Simulation summary

crystal & space group & system & method & remark & result \\
\hline
monoclinic HfO2 & P21/c & Fe on Hf's site, charge 0, spin 2, about C1 symmetry, nucleus: O with 1 Fe at 2.02 Å and 2 Hf at 2.06 to 2.12 Å, 2.02 Å from the atom with the most spin & DD-PBE0 on HSE06 geometries & the ground state is unsure & isotropic hyperfine parameter a for ¹⁷O -19.4 MHz; anisotropic ¹⁷O hyperfine coupling constant b (A∥ = a + 2b) -4.03 MHz; e²qQ/h for ¹⁷O -2.68 MHz; Voronoi spin population of the atom 0.166 electrons \\
quartz (silica) & P3$_2$21 & Ga–C complex ($\mathrm{Ga_{Si}}$–$\mathrm{C_{O}}$), charge -1, spin 1, about C1 symmetry, nucleus: O with 2 Si at 1.60 to 1.63 Å, 2.79 Å from the atom with the most spin & r²SCAN on HSE06 geometries & in a test radical the isotropic part was over 25% off the all-electron value & isotropic hyperfine parameter a for ¹⁷O -7.38 MHz; anisotropic ¹⁷O hyperfine coupling constant b (A∥ = a + 2b) -2.05 MHz \\